First-principles data

Within r²SCAN+rVV10, the reaction Co(CO)3(NO) → Co(CO)2(NO)* + CO* on TiN(100) (clean surface) (1.16 nm² of surface per supercell) (remark: this method missed its lab check on barriers; from a constrained structure, not a true saddle; its electronic state is in doubt; the adsorbed molecule has a nearly broken bond) is found to have a transition-state energy relative to the adsorbed state of 0.97 eV.
H2 adsorbed on amorphous SiO2 with 4.1 OH per nm², carrying the product of O-H* + CoCp(CO)2 → O-Co(CO)2* + CpH (1.45 nm² cell) was studied in HSE06-D3(BJ)//r²SCAN+rVV10 (remark: not checked against measurements; one patch of a glass that a learned potential made; the precursor's own reaction is doubtful; the slab has a lower form), where its energy of molecular adsorption, with negative values meaning bound equals -0.05 eV.
HfCl4 adsorbed on a full inhibitor layer of 1-hexene (bound by BuCHCH2 → C6H11* + ½ H2; 4.4 per nm²), less one molecule per cell, on bare Ru(0001) (1.57 nm² cell) was studied in rev-vdW-DF2//r²SCAN+rVV10 (remark: not checked against measurements; it binds more strongly between the inhibitors), where its energy of molecular adsorption, with negative values meaning bound equals -0.60 eV.
The reaction N-H* + MoO2Cl2 → N-MoO2Cl* + HCl on monoclinic HfO$_{2}$(001) after amination to coverages of 3.8 nm⁻² bridging NH$_{2}$ and 3.8 nm⁻² bridging OH (A = 1.06 nm², P = 10 Pa) was studied in transition-state theory on ωB97M-V//r²SCAN+rVV10 (remark: r2SCAN+rVV10 missed its lab check on sticking probabilities; a higher saddle may lie on the way; the slab has a lower form), where its base-10 logarithm of the per-site net rate in s⁻¹ at 150 °C, assuming no competing reactions equals 0.3, its base-10 logarithm of the per-site net rate in s⁻¹ at 250 °C, assuming no competing reactions equals 2.7, its base-10 logarithm of the per-site net rate in s⁻¹ at 350 °C, assuming no competing reactions equals 3.9 and its base-10 logarithm of the per-site net rate in s⁻¹ at 450 °C, assuming no competing reactions equals 4.0.
The reaction C2H5S2* → C2H4S + SH* at a full inhibitor layer of 1,2-ethanedithiol (bound by ethanedithiol → C2H5S2* + ½ H2; 6.1 per nm²) on bare Cu(111) (1.48 nm² cell) was studied in optB88-vdW//r²SCAN+rVV10 (remark: r2SCAN+rVV10 missed its lab check on layers' densities and losses), where its ΔE$_{rxn}$ to the adsorbed products equals 0.93 eV, its ΔE$_{r}$ (gaseous product desorbed) equals 1.52 eV and its energy cost of desorbing the volatile by-product equals 0.59 eV.
Within optB88-vdW//r²SCAN+rVV10, the reaction O-H* + Ru(dmbd)(CO)3 → O-Ru(CO)3(dmbd·H)* (Ru(dmbd)(CO)3 = tricarbonyl(2,3-dimethylbutadiene)ruthenium) on amorphous Si$_{2}$N$_{2}$O surface terminated with 1.7 NH$_{2}$, 3.4 OH and 3.4 NH groups per nm² (1.18 nm² of surface per supercell) (remark: not checked against measurements; its edge-sharing tetrahedra may be unusually reactive; one patch of a glass that a learned potential made; the slab has a lower form) is found to have an adsorbed-product state energy with respect to the isolated reactants (with annealing of the surface) of -0.55 eV.
Within transition-state theory on rev-vdW-DF2//r²SCAN+rVV10, tetrakis(dimethylamido)hafnium adsorbed on a full inhibitor layer of (dimethylamino)trimethylsilane (bound by SiMe3(NMe2) → SiC5H14N* + H*; 2.7 per nm²), less one molecule per cell, on pristine Si–Co–Si trilayer-terminated CoSi$_{2}$(111) (A = 1.10 nm², P = 10 Pa) (remark: not checked against measurements; with estimated vibrations) is found to have a log10 θ$_{eq}$ of the intact molecule at 250 °C, neglecting reactions of -5.6.
The reaction SiH(NMe2)3 → SiH(NMe2)2* + NMe2* (SiH(NMe2)3 = tris(dimethylamino)silane) at a full inhibitor layer of (dimethylamino)trimethylsilane (bound by SiMe3(NMe2) → SiC5H14N* + ½ H2; 2.0 per nm²) on bare W(110) (1.48 nm² cell) was studied in optB88-vdW//r²SCAN+rVV10 (remark: not checked against measurements; other bonds change too; the inhibitors move aside, over an unknown barrier; the top may be a constrained point on the way into the layer), where its E$_{TS}$ relative to the separated reactants equals 0.63 eV and its E$_{TS}$(inhibited) − E$_{TS}$(uninhibited), each at its best site equals 2.24 eV.